* SiH3CH3* → CH3* + SiH3* on silicon-terminated tetragonal MoSi2(112) with 16.9 preadsorbed Si atoms/nm², slab area 1.24 × 10⁻¹⁴ cm² per cell: r2SCAN+rVV10//rev-vdW-DF2 (remark: the same calculation in rev-vdW-DF2 missed its lab check on clean surfaces' barriers; the layer has a lower arrangement that the search missed; the surface itself rearranges; counts from the reactant's rearranged layer; the top may be too high, as its layer is in a higher form than the reactant's; the clean surface was searched harder than the layer) ΔΔE_TS (covered − clean, each vs. gas phase) 0.16 eV
* dissociation of adsorbed SiH3N(CH3)2 into SiH2N(CH3)2* and H* on Si-terminated TaSi2(10-12) bearing 7.9 CH3 per nm², slab area 1.53 × 10⁻¹⁴ cm² per cell: RPBE//rev-vdW-DF2 (remark: the layer has a lower arrangement that the search missed; the surface itself rearranges; it binds differently on the clean surface) ΔΔE_TS (covered − clean, each vs. gas phase) 2.73 eV
* C2H2* → 2 CH* on N-precovered, Si-terminated Mo3Si(110) (11.8 N nm⁻²), slab area 1.35 × 10⁻¹⁴ cm² per cell: RPBE//rev-vdW-DF2 (remark: the layer has a lower arrangement that the search missed; the surface itself rearranges; the layer rearranges into a lower form than its reference; may include a further rebuilding of the surface) ΔΔE_TS (covered − clean, each vs. gas phase) 0.19 eV
* NH3* → NH2* + H* on Rh(111) with 2.5 nm⁻² of preadsorbed N,N'-dimethylacetamidinate, 1.57 nm² cell, Me-amd: N,N'-dimethylacetamidinate: optB88-vdW//rev-vdW-DF2 (remark: the same calculation in rev-vdW-DF2 missed its lab check on clean surfaces' barriers; the clean surface's cell may differ in width) ΔΔE_TS (covered − clean, each vs. gas phase) 0.13 eV